Crystal	Space group	System	Functional	Remark	Result
the reaction CCCCC* → CCC* + C2* on Si-terminated NiSi2(111)	-	-	harmonic transition-state theory on r²SCAN+rVV10//rev-vdW-DF2	the same calculation in rev-vdW-DF2 missed its lab check on barriers; the surface itself rearranges	log10(k_f/s⁻¹) at 200 °C -2.0; log10(k_f/s⁻¹) at 300 °C 0.4; log10(k_f/s⁻¹) at 400 °C 2.2; log10 of the reverse rate constant in s⁻¹ at 300 °C, per site at unit coverages 5.1
interstitial O in amorphous In-Zn oxide (In:Zn = 1:1)	-	at a site where it rests at charge 0 as a peroxide ion, with O bonded to Zn at 2.02 Å, In at 2.24 Å, and O bonded to In at 2.19 Å, In at 2.32 Å	r2SCAN	a learned potential made the glass; not checked against measurements, and a related check on crystals missed; the RPA puts such levels lower in energy; one site in one model; includes a lasting rearrangement of the glass	(0/2-) thermodynamic transition level below the conduction band edge 0.23 eV
clean (110)-oriented RuAl surface	-	surface Ru atom (bonded to H, 6 Al and 4 Ru; level with the adsorbate-free surface's top heavy atom; one of 2 alike) beside reacted PH3 (split into HP (on Ru) and 2 × H (on Ru)), θ = 1.00 nm⁻²	RPBE ΔSCF on r²SCAN+rVV10 geometries	its lab check passed, but had no case like this; other products may be lower	ruthenium 3d5/2 core-electron binding energy shift (ΔCEBE) from the same level in the substrate -0.06 eV
β-Ga2O3	-	N_i defect, total magnetic moment 1 μB for q = 0 and 0 μB for q = -1, metastable configuration at q = -1	r²SCAN + one-dimensional multiphonon theory with HSE06 coupling	a lower electronic state was found; the host also self-traps holes; other routes probably dominate; such values missed their lab check badly, and real capture can be far faster	hole-capture cross section of the -1 charge state at 300 K, direct multiphonon process 1.7e-19 cm²
the fcc Rh(111) / CsCl-type NiAl(110) junction	-	listed from the bottom up, matched at 13:7 surface cells, strained by up to 0.8%, close-packed rows parallel	r²SCAN + Landauer transport	this method missed its lab check on sharp joins of pure metals; an idealized interface; it has moments that may be an artifact	areal resistance 0.643 fΩ m²; average reflection probability R for electrons incident from the lower Rh side 66.6 %; R̄ (incident from the upper NiAl) 28.3 %; Landauer conductance per unit cross-sectional area 0.7383 ×10¹⁵ S/m²
gas-phase reaction BH2I → BI + H2	-	-	transition-state theory on PBE0-D3(BJ) with Lindemann falloff	the same calculation in ωB97M-V missed its lab check on main-group rates	lg(k/s⁻¹) at 300 °C in 100 Pa of N2 -20.9
Zn(0001) substrate with a pseudomorphic Os coating	-	-	RPBE	the same calculation in r2SCAN+rVV10 missed its lab check on wetting	energy cost per film atom of growing monolayer 1 from strain-free bulk metal (negative when wetting is favoured) 1.31 eV; layer 2 addition energy per atom, relative to the equilibrium bulk metal 0.06 eV; layer 3 addition energy per atom, relative to the equilibrium bulk metal -0.05 eV; formation energy of the first monolayer per unit area, from the bulk metal and the bare substrate 3.39 J m-2; binding energy per atom of the first monolayer relative to free atoms (positive = bound) 6.28 eV; energy of the substrate-capped first monolayer relative to the uncapped overlayer, per film atom -0.61 eV
Si2N2O	#36	V_Si-F_O complex, in the q = -3 charge state	r2SCAN	such values missed their lab check; the frozen core may make Si's shifts 10 to 20% too large	Si 2p E_B(defective) − E_B(pristine) in the initial-state picture for an atom 3.7 Å from the defect centre -1.44 eV
H2 dissociation (H2* → 2 H*) on Mo(110) with 2.7 preadsorbed N(CH3)2 per nm²	-	periodic surface cell of 1.12 square nanometres	rev-vdW-DF2	not checked against measurements; an adsorbed state may be short-lived	energy change of the surface reaction, each species adsorbed on its own -1.11 eV
aqueous conversion of [Ti(C6H5O7)(OH)(H2O)2] (distorted octahedral, singlet, ligand bound by 1 alcohol O and 2 carboxyl O, protonated at carboxyl O) to [Ti(C6H6O7)(OH)2(H2O)] (octahedral, singlet, ligand bound by 1 alcohol O and 2 carboxyl O, protonated at carboxyl O ×2)	-	balanced by liquid water; ligand, in any protonation state: citrate	PBE0-D3(BJ)/SMD//B3LYP-D4 with no outer waters	not checked against measurements	standard-state Gibbs free energy change (25 °C) 4.5 kJ/mol
gas-phase dissociative ionization e⁻ + SiH2(NEtMe) → SiH(NEtMe) + H⁺ + 2 e⁻	-	-	CCSD(T)//ωB97X-D3(BJ)	not checked against measurements	0 K thermochemical threshold energy 15.71 eV
amorphous oxide of In and Zn in the atomic ratio 1:3	-	O atom (bonded to 4 Zn at 1.89 to 2.08 Å), quenched sample no. 2, free of defects	HSE06 on r²SCAN geometries	such values missed their lab check; a learned potential made the glass	NQCC C_Q for ¹⁷O -1.93 MHz
C	#227	F_C defect	HSE06	-	nearest-neighbour F–C distance, charge state +1 1.39 Å; off-centre displacement of the F atom at charge +1 0.37 Å; nearest-neighbour F–C distance, charge state 0 1.33 Å; off-centre displacement of the F atom at charge 0 0.43 Å; nearest-neighbour F–C distance, charge state -1 1.30 Å; off-centre displacement of the F atom at charge -1 0.49 Å
the (20-21) twin boundary in WC-type WC	-	-	PBEsol+SOC + Landauer transport	the same calculation in r2SCAN missed its lab check on pure metals' clean boundaries	areal resistance 10.7 fΩ m²; mean electron reflection probability 74.9 %; Landauer conductance per unit cross-sectional area 0.06976 ×10¹⁵ S/m²
gas-phase ion-pair formation e⁻ + In(NMe2)3 → In(NMe2)2⁺ + NMe2⁻ + e⁻	-	-	PBE0-D3(BJ)//ωB97X-D3(BJ)	not checked against measurements; a ground state's spin is unsure	0 K thermochemical threshold energy 8.14 eV
C2H4 adsorbed on Ir(111)	-	-	rev-vdW-DF2	-	shortest C-Ir distance (adsorbate C, surface Ir) 2.15 Å; adsorbate C–H bond length 1.10 Å; C-C bond length of the adsorbed species 1.50 Å